Simulation summary

r²SCAN gives Mg₂TaN₃(100) [Cmc2₁, No. 36] (t_film = 10.1 Å) an E_vac − E_CBM of 1.70 eV.